DFT results

rhombohedral Mg4Pd3Au (space group R-3m) by HSE06 → computed electronic band gap 0.00 eV
trigonal Fe7Mn3 (space group P3m1) by vdW-DF2 (remark: doubtful: the cells may be in different spin or electronic states, so their differences needn't come from the stated change) → formation energy per atom 0.06 eV atom⁻¹
rhombohedral SrGeCl6 (space group R-3m) by r2SCAN → formation energy per atom -1.56 eV atom⁻¹
tetragonal PbB2Se4 (space group I422) by PBEsol → incompressibility 46 GPa